DFT results

orthorhombic Al4P2AsSb [Amm2], neutral P-site vacancy (V_{P}), cell size N_atoms = 48; DFT-PBEsol (remark: doubtful); total spin moment ms of the cell 0.210 μB; largest atomic spin magnetic moment 0.021 μB
CaTl2Br4 [C2/m], (001) surface, 15.8 Å film; DFT-HSE06; computed band-gap energy 4.41 eV